Computed values

RhCoPt$_{2}$ in P4/mmm was studied in PBE, where its formation energy equals -0.04 eV per atom.
Li$_{2}$NbBiO$_{6}$ in R$\bar{3}$ (under biaxial strain of +2.25% in the (0001) plane, other dimensions fixed) was studied in HSE06@PBE, where its computed band gap equals 2.42 eV.
tetragonal Mn2Sb in P4/nmm (-0.8% biaxial strain in the (001) plane) was studied in PBE, where its density of states within about 0.4 eV of the Fermi level equals 0.843 states/eV per atom, its largest spin moment on one atom equals 3.257 μB, its energy relative to the unstrained cell equals 0.998 meV/atom and its mean in-plane stress, positive in tension equals -1.406 GPa. Measurements on unstrained Mn2Sb (Cu2Sb type, P4/nmm) find an ordered moment of 3.87 μB (for Mn, M(II) site).
Within PET-OMAD-S (machine-learned potential), K$_{4}$ZnBiAs in R3m (-0.5% biaxial strain parallel to (10$\bar{1}$0)) is found to have an energy relative to the unstrained cell of 0.177 meV/atom and a mean in-plane stress, positive in tension of -0.147 GPa.
Within PBE+D3, Ge$_{2}$SiN$_{4}$ in I$\bar{4}$2d (ε = +3% along [100], all other strain components zero) is found to have a computed smallest direct gap of 2.090 eV.
Within r2SCAN, double perovskite strontium magnesium tungstate in I4/m (+2% biaxial strain parallel to (001)) is found to have a volume of 12.7 Å³ per atom.
Within RPBE, KCaZrBiO$_{6}$ in F$\bar{4}$3m is found to have a computed smallest direct gap of 1.831 eV.
Within r2SCAN, SnGa$_{7}$ in R3 is found to have a formation energy of 0.13 eV per atom.